Simulation summary

compound & symmetry & functional & volume [Å³/atom] \\
\hline
Zr$_{4}$HfWPd$_{2}$Si$_{8}$ & Cm & DFT (r2SCAN) & 16.3 \\
La4CoPd3Ge4N4 & I-42m & DFT (PBEsol) & 16.7 \\
ordered Ga$_{0.75}$Al$_{0.125}$In$_{0.125}$As$_{0.75}$Sb$_{0.25}$ & Pm & DFT (r2SCAN) & 24.9 \\
ordered KSbS$_{0.5}$TeSe$_{0.5}$ & P1 & PET-OMat-S (machine-learned potential) & 38.2 \\